At the r2SCAN+rVV10 level, Cu3Na3SeS2 (Cmcm) shows a bulk modulus B of 28 GPa.
At the DFT (PBEsol) level, a (10-13)-oriented surface of scandium vanadium molybdenum carbide (Sc2VMoC4) (P63/mmc) shows a specific surface energy of 2.45 J/m^2.
At the DFT (r2SCAN) level, the Mg-Mn-Pd compound MgMnPd (P4/nmm) shows a net magnetization of 0.00 μB/atom.
According to perturbation theory (r2SCAN), barium bismuth telluride (Ba4Bi2Te) (I-42d) (temperature: 900, bands: hse06, carriers: electrons, doping: 19) has a high-frequency dielectric constant used as input to AMSET of 9.0.